First-principles data

According to r2SCAN molecular dynamics, the recoil ejection of AlCl from the surface of initially bare Al(110), then modified (added Cl: 13.3 per nm²) (kick along the outward normal to the group fragment of 1 Al and 1 Cl as a whole with ligands that it shared with its neighbours, which has 6 Al-Al and 1 Cl-Al bonds to the surface and whose Al lies 5.69 Å below the highest atom, 0.90 nm² cell at 0 K, one trajectory after a recoil of 6.039 eV, the departing fragment being the kicked atoms with any ligands that hung on them, less any that have broken away) (remark: may be off, as the trajectory didn't conserve energy well) has a force pulling the departing fragment back (at 202.88 fs) of -0.55 eV/Å, a force pulling the departing fragment back (at 245.74 fs) of 0.70 eV/Å, a force pulling the departing fragment back (at 311.96 fs) of -1.28 eV/Å, a force pulling the departing fragment back (at 397.67 fs) of -0.84 eV/Å, a force pulling the departing fragment back (at 471.69 fs) of -0.10 eV/Å and a force pulling the departing fragment back (at 534.02 fs) of -0.70 eV/Å.